tin substituting for indium together with added fluorine near the amorphous HfO2/amorphous In2O3 interface (z = 0.3 Å into amorphous In2O3, with z = 0 at interface 1) was studied in HSE (remark: one site in one model; shallow levels aren't counted; includes a wider rearrangement of the stack; its depth differs with its charge), where its most stable defect charge state with the Fermi energy at the amorphous In2O3 valence-band edge equals 2 e and its stable defect charge for the Fermi level at the bottom of the conduction band of amorphous In2O3 equals 0.00 e.